Computed values

When the intrinsic stacking fault (ISF) on (111) in Pd (Fm-3m) (ε∥ = +2% (biaxial, in-plane, tension positive)) is calculated with RPBE on r²SCAN geometries (remark: not checked against measurements), the fault energy per unit area is 140 mJ/m².
We ran HSE06 on Fe(Ga) in ZnGaInO4 (P2/m) (Ga and Zn ordered in rows, charge +1, spin 2, about Cs symmetry, nucleus: O with 1 Fe at 1.81 Å and 3 In at 2.33 to 2.34 Å, 1.81 Å from the atom with the most spin) and found that its PAW-sphere p spin population of the atom is -0.016 electrons.
We ran transition-state theory on rev-vdW-DF2//r²SCAN+rVV10 on the reaction HfCl4 → HfCl3* + Cl* at a full inhibitor layer of butylphosphonic acid (bound by BuPO3H2 → PC4H10O3* + ½ H2; 5.9 per nm²) on bare molybdenum(110) (supercell area 1.54 nm², p_gas = 10 Pa) (remark: not checked against measurements; a higher saddle may lie on the way; an inhibitor lifts off the surface, over an unknown barrier; from a constrained structure, not a true saddle; includes a rearrangement of the surface; the inhibitors move aside, over an unknown barrier; the top may be a constrained point on the way into the layer; with estimated vibrations) and found that its Arrhenius activation energy for reaction from the adsorbed state (250 °C) is 1.46 eV, its common logarithm of the forward reaction rate coefficient (per second, from the adsorbed state) at 250 °C is -1.6 and its log10 of the gross forward rate per site in s⁻¹ at 250 °C, not corrected for the reverse reaction is -12.0.
When an In atom (neighbours O at 2.09, 2.15, 2.20, 2.25, 2.33 and 2.35 Å; nearest metal Zn at 3.20 Å; 3.96 Å from the defect) at interstitial H (charge 0; as H on metal; nearest metals Zn at 1.8 Å, Zn at 2.0 Å, In at 2.2 Å, Zn at 3.1 Å and Zn at 3.1 Å) in amorphous ternary oxide containing indium and zinc in a mole ratio of 1 to 2 is calculated with HSE06 on r²SCAN geometries (remark: a learned potential made the glass; the structure isn't a minimum in HSE06; this method's Ga and In couplings were 30 to 70% too small in two measured radicals; the isotropic part lacks core polarization; this form is never the stable one in HSE06), the ¹¹⁵In Fermi contact hyperfine coupling is -44.2 MHz, the smallest-magnitude principal value of the ¹¹⁵In hyperfine tensor is -43.9 MHz, the principal ¹¹⁵In hyperfine coupling constant of intermediate magnitude is -44.2 MHz and the ¹¹⁵In HFCC (largest-magnitude principal component) is -44.5 MHz.
We ran rev-vdW-DF2 on r²SCAN+rVV10 geometries on V adatom on a free-standing 1H-WSe2 monolayer containing a single top-layer Se vacancy (remark: not checked against measurements; from below, a trap on the path costs more to leave) and found that its Eb(top→bottom) through the sheet, referenced to the landing site is 2.66 eV and its permeation barrier through the sheet from the lower side, relative to the adsorption site where the atom lands is 0.28 eV.
When the vapor-phase conversion of IrCl(CO)3 into IrHCl2(CO)3 via HCl oxidative addition is calculated with ωB97X-D3(BJ), the Hirshfeld partial charge on the Ir atom of the first reactant is 0.00 e, the separation between the Cl and H atoms of the second reactant's reacting bond is 1.28 Å, the second-reactant Mayer bond order for the Cl–H bond that undergoes reaction is 0.99 and the Hirshfeld partial charge on the Cl atom of the second reactant is -0.13 e.
We ran transition-state theory on optB88-vdW//r²SCAN+rVV10 (no better than guessing on published processes) on the initial uptake of Mo(CO)6 after the inhibitor pyridine (100 Pa; a full layer wherever it stays) on bare Mo(110) vs. amorphous Si3N4 (4.3 nm⁻² NH2, 4.3 nm⁻² NH) (precursor pressure of 10 Pa) (remark: r2SCAN+rVV10 missed its lab check on sticking probabilities; first steps on ideal surfaces, not a film's selectivity; one patch of a glass that a learned potential made; the slab has a lower form; this approach missed its lab check on selectivity; uptake on Mo(110) is rough) and found that its log10 uptake rate on Mo(110) minus log10 uptake rate on Si3N4 at 150 °C is -34.0, its log10 uptake rate on Mo(110) minus log10 uptake rate on Si3N4 at 250 °C is -28.1 and its log10 uptake rate on Mo(110) minus log10 uptake rate on Si3N4 at 350 °C is -24.1.
We ran r2SCAN on an O atom (bonded to 4 In; 3.08 Å from the defect) at an O vacancy (charge 0; the missing O was bonded to 4 In; nearest metals In at 1.6 Å, In at 1.8 Å, In at 2.2 Å, In at 2.5 Å and In at 3.6 Å) in amorphous form of In2O3 (remark: not checked against measurements; a learned potential made the glass; with the core hole its sign may differ) and found that its O 1s binding energy shift in the initial-state approximation, relative to the O mean in the pristine film is 0.35 eV and its initial-state O 1s core-level shift (CLS) from the same atom's binding energy in the pristine structure is 0.14 eV.